Simulation summary

When a Si atom (in C6H14NSi; bonded to N and 2 C, and to O of the surface) of the adsorbed product of the step O-H* + SiMe3(NC4H8) → O-SiMe2(NC4H8)* + CH4 on SiO2 (amorphous, 4.1 surface OH per nm²) (surface coverage 0.69 nm⁻²) is calculated with r2SCAN on r2SCAN+rVV10 geometries (remark: one small patch, and a learned potential made the glass; the surface is metastable, as it has a lower form; the product may have lower forms), the net Bader charge of the silicon atom in the ground state is 2.97 e, the Q_Bader of Si (final state, incl. core-hole charge) is 2.49 e and the increase in the adsorbate's Bader electron population with the core hole (an overestimate of the charge transfer) is 0.21.
When a surface Si atom (bonded to 3 Si, and to O of the adsorbate; level with the adsorbate-free surface's top heavy atom) beside reacted benzaldehyde (turned into C7H7O (with H from the slab, on Si)) on Si(100)-(2×1), with one H on each dimer atom (coverage 0.85 per nm²) is calculated with r2SCAN on r2SCAN+rVV10 geometries (remark: other products may be lower), the net Bader charge of the silicon atom in the ground state is 0.90 e and the Q_Bader of Si (final state, incl. core-hole charge) is -0.23 e.
When Ge_N in β-Si3N4 (P6_3/m, no. 176) (charge +3, on the N site with 3 Si at 1.73 to 1.74 Å, atom: Si with 3 N at 1.71 to 1.75 Å, 1.7 Å from the defect) is calculated with r2SCAN (remark: the vacancy's electrons may be shared out unevenly), the net Bader charge on Si in the ground state is 2.39 e and the defect-induced change in the Bader charge on silicon is -0.72 e.